First-principles data

Crystal, Symmetry, Functional, Lowest optical phonon at Γ (negative if imaginary) by r2SCAN [cm⁻¹], Highest phonon at Γ without the LO shift by r2SCAN [cm⁻¹], Lowest phonon among the waves that double the cell (negative if imaginary) by r2SCAN [cm⁻¹], "Most imaginary phonon (negative, or 0 if there is none) by r2SCAN [cm⁻¹]", Top of the phonon spectrum by r2SCAN [cm⁻¹], Mean phonon frequency by r2SCAN [cm⁻¹]
La2Be2O5, C2/c, "r2SCAN, harmonic", 56, 831, 32, 0, 909, 407